| Compound | Symmetry | Method | Result |
|---|---|---|---|
| Hg2Sc6N3S2 | P-3m1 | DFT-r2SCAN | volume 15.7 A^3/atom |
| RbNaLi6Si8O20 | P1 | r²SCAN+rVV10 | K0 48 GPa |